- CaFe2Si2N (I4/mmm, #139): MACE-MPA-0 (machine-learned potential) C11 127.0 GPa, C12 134.6 GPa, C13 93.96 GPa, C33 303.8 GPa, C44 46.88 GPa
- CaPdGeSi2 (I4mm): PET-OMat-S (machine-learned potential) C11 86.16 GPa, C12 85.96 GPa, C13 66.99 GPa, C33 145.5 GPa, C44 32.70 GPa
- TiCoPtCu intermetallic (F-43m, #216): MACE-MPA-0 (machine-learned potential) C11 191.5 GPa, C12 210.2 GPa, C44 98.59 GPa
- scandium gold fluoride (ScAuF4) (P4/mmm, #123): PBEsol (remark: doubtful: the cell is unstable against strain in DFT) C11 145.8 GPa, C12 101.9 GPa, C13 60.85 GPa, C33 178.9 GPa, C44 -79.35 GPa
- TiAlH6 (R-3): PBEsol (remark: doubtful: the cell is unstable against strain in DFT) C11 52.09 GPa, C12 40.58 GPa, C13 28.99 GPa, C33 137.8 GPa, C44 23.07 GPa
- rubidium lutetium gallium chloride (Rb2LuGaCl6) (R-3, #148): r2SCAN (remark: doubtful: the cell is unstable against strain in DFT) C11 27.94 GPa, C12 23.67 GPa, C13 13.27 GPa, C33 19.98 GPa, C44 -11.79 GPa
- tantalum titanium antimonide (TaTiSb) (P4/nmm, #129): PET-MAD-S 1.6 (machine-learned potential) (remark: doubtful: the cell is unstable against strain in DFT) C11 134.9 GPa, C12 135.2 GPa, C13 117.8 GPa, C33 231.1 GPa, C44 -41.00 GPa
- bismuth gallium selenide (Bi3GaSe6) (R3m, #160): PET-OMAD-S+D3(BJ) (machine-learned potential) C11 59.36 GPa, C12 61.03 GPa, C13 36.15 GPa, C33 67.15 GPa, C44 13.55 GPa